Calculated properties

* WMoSe2S2 in P-6m2: r²SCAN+rVV10 shifted to the HSE06 gap long-wavelength refractive index 3.52, high-frequency dielectric constant ε∞ 12.4, real part of the complex refractive index at 589 nm 4.38, long-wavelength refractive-index anisotropy 0.747, birefringence at a wavelength of 589 nm 1.484, direct-transition absorption onset at α = 1 × 10⁴ cm⁻¹ 1.81 eV
* HfSnSi2O7 in C2: r²SCAN shifted to the HSE06 gap long-wavelength refractive index 1.93, high-frequency dielectric constant ε∞ 3.74, real part of the complex refractive index at 589 nm 1.98, long-wavelength refractive-index anisotropy 0.074, birefringence at a wavelength of 589 nm 0.082, constringence 29